In2AlAs2Sb (space group I-4m2), at 3 GPa / HSE06 hybrid DFT / calculated lowest direct bandgap 1.034 eV
lead oxalate (PbC₂O₄) (space group C2/c), in the unit cell of SnC₂O₄ / HSE06 hybrid DFT / calculated lowest direct bandgap 4.471 eV
calcium molybdenum selenide (CaMoSe₄) (space group I4₁/a) / MN12-SX / calculated lowest direct bandgap 0.995 eV
POF (space group Pna21) / revPBE0 / calculated lowest direct bandgap 5.674 eV
BeLi2Cl4 (space group I-42m) / HSE06 hybrid DFT / calculated lowest direct bandgap 7.666 eV / Hill-averaged shear modulus GH 8.28 GPa / polycrystalline Young's modulus (Hill) 21.60 GPa / elastic tensor component C11 25.23 GPa / elastic tensor component C12 11.02 GPa / elastic tensor component C13 17.06 GPa
Ba2CN2Cl2 (space group C2/m), on the lattice of Sr2CN2Cl2 / HSE06 hybrid DFT / calculated lowest direct bandgap 5.458 eV
potassium hexafluorotantalate (KTaF₆) (space group R3̄), in the unit cell of TlTaF₆ / HSE06 hybrid DFT / calculated lowest direct bandgap 8.656 eV
Mg₂Zn₂SeTe₃ (space group P4̄m2) / PBEsol+D3(BJ) / calculated lowest direct bandgap 1.716 eV
NaGaGeBrCl5 (space group P1) / HSE06 hybrid DFT / calculated lowest direct bandgap 3.813 eV
BaSrGe₂O₆ (space group Fm3̄m) / HSE12 / calculated lowest direct bandgap 2.167 eV
RbIn2TlSe4 (space group P-6m2), +2% biaxial strain in the (10-10) plane / SCAN+rVV10 / calculated lowest direct bandgap 1.438 eV
magnesium zinc oxide (Mg₄ZnO₅) (space group Immm), biaxial ε∥ = -1%, (010) plane / DD-PBE0 / calculated lowest direct bandgap 6.662 eV
cesium sodium silver fluoride (Cs₂Na₃AgF₆) (space group C2) / DD-r2SCANH / calculated lowest direct bandgap 7.842 eV
scandium aluminum nitride (ScAlN₂) (space group P3m1), biaxial ε∥ = +1%, (112̄0) plane / OFR2 / calculated lowest direct bandgap 3.290 eV
TiGeN₂O (space group Cc) / WC / calculated lowest direct bandgap 2.705 eV
BaAl₂SiSe₆ (space group P1), (010) biaxial strain, ε∥ = +2.4%, ε⊥ = 0 / r2SCANh / calculated lowest direct bandgap 3.726 eV